Computed values

a-InGaZnO4 (low density, 4.75 g/cc), O atom (neighbours Ga at 1.91 Å (which has 4 O), Zn at 2.07 Å (4 O), Zn at 2.09 Å (4 O), Zn at 2.12 Å (4 O)), quenched structure 1, no defects, broadening of 1 eV, energy axis shifted so the ZnO peak matches experiment
functional: LAK with a full core hole on r2SCAN geometries
remark: such values missed their lab check; a learned potential made the glass
photon energy at which the O K-edge absorption cross section first reaches 0.25 Mb: 531.88 eV
centre of gravity of the oxygen K-edge X-ray absorption spectrum over 528–548 eV: 538.17 eV
O K-edge XAS peak position (1st of 2 peaks): 533.9 eV
energy of the 2nd of 2 peaks in the O K-edge XANES: 538.9 eV